In$_{3}$AlSb$_{3}$As in Cm, no. 8, -1.5% [100] uniaxial strain / B3PW91 / calculated energy gap 0.90 eV
AlGeP in P3m1, no. 156 / HSE06 / calculated energy gap 1.29 eV
GaVO4 in F-43m / r2SCANh / calculated energy gap 4.89 eV
CdHg$_{2}$ZnS$_{4}$ in Cm, no. 8, -1% [100] uniaxial strain / GW (G₀W₀@HSE06) / calculated energy gap 1.52 eV
Pd$_{4}$AuSn in C2/m, no. 12, +1.5% [001] uniaxial strain / r2SCAN+SOC / calculated energy gap 0.00 eV
Ti$_{2}$CuAl$_{3}$ in Cmmm, no. 65, at the lattice parameters of Ti$_{2}$PtAl$_{3}$ / LDA (VWN) / calculated energy gap 0.00 eV
Mo$_{6}$PtAl in Pm-3, no. 200 / HSE03 / calculated energy gap 0.00 eV
CoPdCu$_{2}$N in P4/mmm, no. 123, -1.5% (001) biaxial strain / r2SCAN / calculated energy gap 0.00 eV